GaN (gallium nitride), Pd(Ga) center, zero charge, 3 unpaired e⁻, directional avg. by HSE06 (partly with r2SCAN force constants) + T-matrix and Boltzmann transport (remark: the same calculation in r2SCAN missed its lab check; leaves out scattering by the defect's spin or reorientation) -> defect concentration giving ΔκL/κL,0 = −10% at 300 K 7.4e+18 cm⁻³, defect concentration giving ΔκL/κL,0 = −50% at 300 K 1.3e+20 cm⁻³
the reaction Cu(P(CH3)3)(Cp)* → Cu(P(CH3)3)* + (Cp)* on Cu(111) by harmonic transition-state theory on optB88-vdW//rev-vdW-DF2 (remark: the same calculation in rev-vdW-DF2 missed its lab check on barriers; no saddle, as the path falls straight to the products) -> decadic logarithm of the forward rate coefficient in s⁻¹ at 200 °C 11.0, decadic logarithm of the forward rate coefficient in s⁻¹ at 300 °C 11.2, decadic logarithm of the forward rate coefficient in s⁻¹ at 400 °C 11.3, log10 kb (s⁻¹ per site, unit coverages) at 300 °C 9.6, log10 of the reaction probability per gas-surface collision at 300 °C 0.0
alpha-quartz silica in P3₂21, Cuᵢ–Mg(Si), charge +2, spin 3/2, about C1 symmetry, nucleus: Cu with 3 O at 1.85 to 1.94 Å, part of the defect, 3.95 Å from the atom with the most spin by PBEsol on HSE06 geometries (remark: not checked against measurements) -> e²Qq/h for ⁶³Cu 50.5 MHz
AuAl₂ (purple plague) in Fm3̄m, N at a vacancy of Au near Au on Al's site by r²SCAN (remark: not checked against measurements) -> formation energy relative to that of interstitial N next to a vacancy of Al -0.71 eV
TiSi (titanium monosilicide) in Pnma, vacancy-assisted cadmium migration, substituting for Si, with an Si vacancy partner, cell setting b < c < a by r²SCAN (remark: not checked against measurements; an upper bound; activation energies built on it missed their lab check) -> Em along [100] 3.17 eV, upper bound on the migration barrier for three-dimensional diffusion 3.51 eV, energy of the highest solute–vacancy exchange transition state above the lowest-energy solute–vacancy pair 2.62 eV
α-In₂Se₃-prototype monolayer GaInSSe₂ (top to bottom Se-In-S-Ga-Se), reversed polarity, variable cell, referenced to the polar form with the fourfold metal below by r2SCAN+rVV10 (remark: not checked against measurements) -> total energy referenced to the polar state 589.06 meV per 5-atom cell
hydroxyl-covered anatase TiO₂(001) with a terminal OH density of 4.7 × 10¹⁴ cm⁻², surface Ti atom (bonded to 5 O, and to Cl of the adsorbate; 1.6 Å below the adsorbate-free surface's top heavy atom) beside intact adsorbed SiH2Cl2, adsorbed at an areal density of 0.78/nm² by PBEsol ΔSCF on r2SCAN+rVV10 geometries (remark: its lab check passed, but had no case like this; the real surface's full reconstruction is left out; partly dissociated, with a bond stretched by over 18%; its calibration, in a metal, may not carry over; less sure for a transition metal in a compound) -> Ti 2p3/2 binding energy (referenced to the vacuum level of the adsorbate-free surface, calibrated to one measured line) 462.96 eV
amorphous SiCN:H with a hydrogen content of 21 at.% (simulation cell Si₄₆N₃₂C₂₆H₂₈), reaction Si-H + HBr → Si-Br + H2 of one molecule with one Si-H bond, lowest value found among bonds of this type by r2SCAN+rVV10 (remark: barely checked against measurements; the glass is a bond-switching model; this glass's gap and easiest reactions may be those of defects; probably about 0.2 eV too low, to judge by coupled cluster on molecules; the molecule may have easier ways to react) -> saddle-point energy (isolated molecule + pristine glass taken as zero) 0.03 eV
amorphous oxide with a metal composition of In:Ga:Zn = 2:1:1, O atom (bonded to 1 In and 2 Ga; 3.94 Å from the defect) at interstitial H (charge -1; as a hydroxyl; nearest metals Ga at 2.4 Å, In at 2.5 Å, Ga at 2.7 Å, Zn at 2.7 Å and In at 2.7 Å) by HSE06 on r2SCAN geometries (remark: such values missed their lab check; a learned potential made the glass; metals trap two of the electrons, and in HSE06 such forms are almost never as stable as charge +1; includes a lasting rearrangement of the glass) -> ¹⁷O QCC (C_Q) 6.51 MHz
Pt₂Si (diplatinum silicide) in I4/mmm, cleavage on the (001) plane, split across an interplanar gap of 1.49 Å, exposing silicon on one face and platinum on the opposite face by r²SCAN -> rigid decohesion energy at an opening of 1.4 Å 2.900 J/m², rigid decohesion energy at an opening of 1.9 Å 3.413 J/m², rigid decohesion energy at an opening of 2.6 Å 3.734 J/m², rigid decohesion energy at an opening of 3.6 Å 3.884 J/m², unrelaxed cleavage energy at full separation 3.934 J/m²
amorphous SiO₂ with a monoclinic HfO₂(001) overlayer, Hf atom (bonded to 4 O at 1.95 to 2.24 Å and 1 Hf at 3.16 Å; 1.7 Å from the defect's centre; 1.0 Å into the monoclinic HfO2 from the interface) at an O vacancy (charge -1; spin moment 1 μB; 0.8 Å into the monoclinic HfO2 from the interface) in a stack by r2SCAN ΔSCF on HSE06 geometries (remark: atoms' shifts narrowly missed their lab check; one small model of the interface; the mean of any spin-split line; includes a move of the unpaired electrons, which photoemission may not show; the frozen core made Hf's shifts 21% too large in test molecules) -> Hf 4f BE shift vs. the mean BE inside defect-free m-HfO₂ -1.57 eV
monoclinic hafnium oxide, V(Hf)–Si(Hf), charge -3, C1 symmetry, local vibrational mode: the 3rd highest of 3, mainly a stretch of O-Si by r²SCAN (remark: its lab check passed, but had no case like this; may lie within the host's longitudinal optical band) -> ²⁸Si→³⁰Si isotope shift of the harmonic frequency for the defect's Si atom -6.0 cm-1, harmonic isotopic shift on replacing ¹⁶O with ¹⁸O at a site 1.66 Å from the defect's Si -28.7 cm-1
a-In-Ga-O (cation ratio In:Ga = 1:1), In atom (bonded to 6 O; 3.47 Å from the defect) at an O vacancy holding one H (charge -1; as H on metal; the missing O was bonded to 2 In and 1 Ga; nearest metals Ga at 1.9 Å, In at 2.3 Å, In at 2.5 Å, In at 3.6 Å and Ga at 3.7 Å) by LAK on r2SCAN geometries (remark: such values missed their lab check, which had only other elements; a learned potential made the glass; it may ionize in a larger cell; metals trap two of the electrons, and in HSE06 such forms are almost never as stable as charge +1) -> ¹¹⁵In nuclear quadrupole coupling constant (C_Q) 189 MHz
near-interfacial V_O defect with one F atom added, a-HfO₂ on a-InGa₃Zn₂O₈, 0.7 Å from interface 1 on the amorphous InGa₃Zn₂O₈ side by r²SCAN (remark: one site in one model; a nearby site is lower; a lower state of another sort isn't counted; a lower structure may be missing; not checked against measurements) -> Eb (positive if bound) vs. interstitial F 5.4 Å into amorphous InGa₃Zn₂O₈, EF at the valence band maximum of amorphous InGa₃Zn₂O₈ 1.12 eV
β-phase Ga₂O₃ (C2/m) doped on Ga sites to Nb/(Nb + Ga) = 1.67 at.% (6.3×10²⁰ Nb atoms/cm³), dopants: neutral and periodic, site neighbors: 6 O, lattice: undoped r2SCAN, site symmetry: m, SOC: off by r²SCAN (remark: not checked against measurements; dopant states pin the Fermi level, so the carrier count is an estimate) -> theoretical average energy of the spin-majority Nb d gap state, referenced to the valence-band maximum 2.74 eV, theoretical onset of the majority-spin Nb d-derived gap states above the VBM 2.73 eV, theoretical top of the spin-majority Nb d states within the gap relative to the valence band maximum 2.74 eV, fractional occupation of the majority-spin Nb d level within the gap 100 %, niobium share of the majority-spin Nb d band in the band gap 79 %
a-In-Ga-O (cation ratio In:Ga = 2:1), O atom (bonded to 3 In and 1 Ga at 1.98 to 2.14 Å), defect-free, melt-quenched sample 8 by HSE06 on r2SCAN geometries (remark: such values missed their lab check; a learned potential made the glass) -> ¹⁷O QCC (C_Q) 1.79 MHz
Mo(CO)₄* dissociating to Mo(CO)₃* + CO* on Mo/Si-terminated tetragonal MoSi₂ (110) by harmonic transition-state theory on r2SCAN+rVV10//rev-vdW-DF2 (remark: the same calculation in rev-vdW-DF2 missed its lab check on barriers; a ligand is bound by another atom than usual) -> decadic logarithm of the forward rate coefficient in s⁻¹ at 200 °C 11.2, decadic logarithm of the forward rate coefficient in s⁻¹ at 300 °C 11.7, decadic logarithm of the forward rate coefficient in s⁻¹ at 400 °C 12.0
bare Ta(110) slab, S atom (in FS; bonded to F, and to 4 Ta of the surface) of reacted SF6 (split into FS (on Ta) and 5 × F (on Ta)), adsorbed at an areal density of 0.81/nm² by r2SCAN+rVV10 (remark: other products may be lower) -> r(S-F) 1.71 Å, min. S-Ta bond length (to surface) 2.36 Å, d_max(S–Ta_surf) 2.66 Å, height above the topmost non-hydrogen atom of the adsorbate-free surface 1.5 Å
Sc-substituted ZnO in the zinc blende structure, 8.33% of cation sites, charge-balanced by empty cation sites (4.17% of cation sites), zero external stress, random alloy modelled by one Zn₄₂Sc₄O₄₈ SQS by r2SCAN+rVV10 -> a 4.541 Å
outward diffusion of O at the Si/Ti-terminated C54-TiSi2(131) surface, axes a < b < c, 1.4 O atoms/nm², from its most stable site 2.15 to 4.3 Å deep to that up to 2.15 Å deep by RPBE on rescaled rev-vdW-DF2 geometries (remark: not checked against measurements; a lower route may have been missed; not the effective barrier, as the route passes a lower minimum that would trap the atom) -> energy of the saddle point relative to the starting site, without zero-point energy 0.43 eV
intermediate in the aqueous cleavage of the Si-O bond of Si(OH)2-O in the ring Si(OH)2O(SiH2O) (a cluster model of strained SiO2) by water (helped by NH3), 3 further explicit waters, etchant at 1 mol/L, associative path; at this point: adduct by B3LYP-D4/C-PCM -> Si-O bond distance (bond to the leaving group) 2.000 Å
gaseous Mo(NtBu)2(NH2), name: amidobis(tert-butylimido)molybdenum by G0W0@ωB97X-D3(BJ)//ωB97X-D3(BJ) (remark: not checked against measurements) -> negative of the energy of occupied level 19 relative to vacuum, counted from the highest, degenerate levels grouped 22.2 eV, negative of the energy of occupied level 20 relative to vacuum, counted from the highest, degenerate levels grouped 22.5 eV, negative of the energy of occupied level 21 relative to vacuum, counted from the highest, degenerate levels grouped 25.7 eV, negative of the energy of occupied level 22 relative to vacuum, counted from the highest, degenerate levels grouped 26.4 eV
the reaction SiH2I2* → SiHI2* + H* on Si-terminated IrSi(011) (axes b < a < c) precovered with 7.6 Si per nm², 1.57 nm² cell by RPBE//rev-vdW-DF2 -> ETS − E(separately adsorbed products) 1.96 eV, saddle-point energy with respect to the gaseous reactant 0.55 eV
aqueous reaction between H₃PO₄ and SiF₃-CH₂SiH₃ (a cluster analogue of SiC or SiCO) that breaks the Si–C linkage, explicit solvation by 3 further H2O, 1 mol dm⁻³ etchant, associative mechanism as an alternative to the lowest route found by ωB97M-V/C-PCM//B3LYP-D4 (remark: this method missed its lab check) -> effective activation Gibbs energy at 25 °C (maximum rise above the lowest preceding minimum, reactants included) 166.1 kJ/mol
bare Pd(111), reaction WF6 → WF5* + F* (dissociative adsorption), 1.05 nm² cell by RPBE//r2SCAN+rVV10 (remark: not checked against measurements; its electronic state is in doubt) -> E_ads of the unreacted molecule (negative = bound) 0.39 eV, ΔE_rxn from the separated reactants to the product 2.09 eV, reaction energy for the lowest-energy site found, from separated reactants to product 1.99 eV
O interstitial (O_i) near the interface, m-ZrO₂(001) on a-SiO₂, 3.6 Å into the monoclinic ZrO2 from interface 1, bonded to 1 O + 3 Zr at charge +2, bonded to 3 Zr at charge -2, Fermi level at the VBM of monoclinic ZrO2, against O2 molecules by r²SCAN (remark: one site in one model; includes a wider rearrangement of the stack; the defect moves or rebonds away from this site; its depth differs with its charge; not checked against measurements) -> E_form(q = -2) 3.25 eV
GaP (gallium phosphide), As(Ga) center, charge -1, spin 1/2, about C3v symmetry, nucleus: P with 3 Ga at 2.33 to 2.35 Å and 1 As at 2.42 Å, 2.42 Å from the atom with the most spin, mean of 3 alike by HSE06 (remark: the isotropic part lacks core polarization) -> isotropic component of the phosphorus-31 hyperfine tensor 110 MHz, b(³¹P) (A∥ = a + 2b) 41.7 MHz
LaLuO₃ perovskite, (111) film, 0% biaxial epitaxial strain, Pnma by LDA (remark: not checked against measurements; 4f levels left out) -> theoretical band-gap energy 4.5 eV
chlorinated α-Al₂O₃(0001), with 5.1 terminal Cl and 5.1 bridging OH per nm², surface O atom (bonded to 3 Al, and to Si of the adsorbate; 2.8 Å below the adsorbate-free surface's top heavy atom; one of 2 alike) beside the adsorbed product of the step O-H* + SiH2(NEt2)2 → O-SiH2(NEt2)* + HNEt2, adsorbed at an areal density of 0.73/nm² by r2SCAN on r2SCAN+rVV10 geometries (remark: the product may have lower forms) -> ground-state q_Bader(O) -1.68 e, Bader charge on core-ionised O, counting the hole's positive charge -0.98 e, spread of the O 1s initial-state shifts across like atoms (highest minus lowest) 0.09 eV
MgZnO₂ in Pmc2₁, Rh(Mg) center, alloy with an ordered atomic arrangement by r²SCAN (remark: this charge state isn't settled) -> minimum Rh–O interatomic distance in charge state +1 2.03 Å, off-center distance of the Rh dopant, charge state +1 0.30 Å
bilayer of BiTeI (Te-Bi-I from the bottom) on BiTeI (I-Bi-Te from the bottom) with its upper layer shifted 5/12 of the cell's long diagonal from AcB BcA stacking, sites lettered from the bottom, anions in capitals, AcB CaB is at 1/3 by r2SCAN+rVV10 (remark: not checked against measurements) -> energy relative to AcB CaB stacking 14.90 meV per unit cell, van der Waals gap (distance between facing atomic planes) 3.312 Å, electrostatic potential offset between vacuum plateaus (top minus bottom) -22.8 mV
MoP (molybdenum phosphide) in P6̄m2, vacancy-assisted gold migration, on the Mo sublattice, in a pair with one Mo vacancy by RPBE on r2SCAN geometries (remark: the same calculation in r2SCAN missed its lab check; a structure wasn't relaxed in its final electronic state; a saddle isn't fully relaxed) -> activation energy for diffusion with a frozen-in vacancy concentration 3.39 eV